crystal, space group, case, functional, remark, result
zircon-type YVO₄, -, "cerium substituting for yttrium, sublattice concentration 1/6", PBEsol, -, total spin moment ms of the cell 0.921 μB; max. atomic spin moment ms 0.623 μB
V₂WMoTe₈, P3m1, "chromium substituting for molybdenum, sublattice concentration 1/4", rVV10, "doubtful: the moment doesn't fit the electron count, so bands are partly filled on this k-mesh", total spin moment ms of the cell 7.641 μB; max. atomic spin moment ms 1.172 μB
MgRuIrGe, F-43m, -, r2SCAN, -, ΔEf -0.36 eV per atom
Ti₅Ru₃CoCu₃, P4mm, "neutral ruthenium vacancy defect (site 2 of 3), 48-atom cell, μi = μi(pure element)", MACE-MPA-0 (machine-learned potential), -, formation energy 1.66 eV